a-InGaZnO4 (low density, 5.24 g/cc), O atom (neighbours Ga at 1.87 Å (which has 4 O), Zn at 1.89 Å (3 O), Zn at 2.06 Å (4 O), Zn at 2.12 Å (4 O); 3.26 Å from the defect) at an O vacancy (charge +2; the missing O was bonded to 2 Ga and 2 Zn; nearest metals Zn at 1.8 Å, Zn at 2.5 Å, Ga at 2.5 Å, Ga at 2.6 Å and Zn at 3.5 Å) by DFT (r2SCAN) (remark: not checked against measurements; a learned potential made the glass; includes a lasting rearrangement of the glass; without the cell's charged background, about 0.2 eV higher per unit of positive charge; with the core hole its sign may differ) => O 1s XPS binding energy shift (initial-state approximation) referenced to the mean of all O sites in the defect-free film 0.18 eV, initial-state oxygen 1s core-electron binding energy minus that of the same atom without the defect 0.69 eV
Si-Si bond cleavage in Si(OH)3-SiH3 (a cluster model of silicon) by OH⁻ in aqueous solution, 2 additional explicit H₂O, etchant at 1 mol L⁻¹, associative reaction path by r²SCAN-D4/SMD//B3LYP-D4 (remark: this method missed its lab check) => G_rel of the product complex (25 °C, reference: infinitely separated reactants) -121.7 kJ/mol
the aqueous cleavage of the Si-N bond of SiH(OH)2-NHSiH3 (a cluster model of silicon nitride) by water, 3 further explicit waters, in pure water, direct path with no adduct by PBE0-D3(BJ)/SMD//B3LYP-D4 (remark: this method missed its lab check; ωB97M-V's Si-N barriers are far below those from measured etch rates) => Gibbs free energy barrier at 25 °C (largest rise from the reactants or any preceding minimum) 79.3 kJ/mol, per-bond log10 TST rate (rate in s⁻¹) in water alone at T = 25 °C -1.1
TiAl3 in I4/mmm, Sn migration by the vacancy mechanism, on Al's site, paired with a vacancy of Al by DFT (r2SCAN) (remark: not checked against measurements; an upper bound; activation energies built on it missed their lab check) => migration energy in the (001) plane 1.04 eV, Em (3D), upper bound 1.64 eV, peak energy of the highest impurity–vacancy exchange step, measured from the most strongly bound impurity–vacancy pair 0.84 eV